Calculated properties

| Crystal | Symmetry | Theory | Hull distance [meV per atom] | Energy of cohesion [eV per atom] | Density [g/cm³] |
|---|---|---|---|---|---|
| C13H9CdNO4 | C2/c, #15 | r2SCAN+rVV10 | 181 | 5.27 | 1.95 |
| C$_{8}$H$_{12}$N$_{2}$O$_{6}$ | #14 | r2SCAN+rVV10 | 162 | 4.71 | 1.63 |